PBEsol run on Be2FrBO3F2 in No. 155, biaxially strained by +1% in the (0001) plane finished: calculated band gap = 5.61 eV
QSGW run on zinc-blende beryllium monosulfide in No. 216 finished: calculated band gap = 5.00 eV; vs expt.: band gap = 5.5 eV
r2SCAN run on PbTl2Br2I2 in No. 12 finished: calculated band gap = 2.44 eV
r2SCAN run on Zn2AuZr3 in No. 123 finished: calculated band gap = 0.00 eV
HISS+SOC run on ditin trisulfide in No. 12 finished: calculated band gap = 0.00 eV; vs expt.: Sn2S3 (Pnma): band gap = 1.1 eV (single crystal, 300 K, indirect, XPS and IPES)
AM05 run on AlRu2Si2 in No. 164 finished: calculated band gap = 0.00 eV
HSEsol run on aluminium finished: calculated band gap = 0.00 eV; vs expt.: band gap = 0 eV (a metal, no gap)
GW (G₀W₀@HSE06) run on HfSH2 in Pmn21, on the lattice of HfSeH2 finished: calculated band gap = 1.21 eV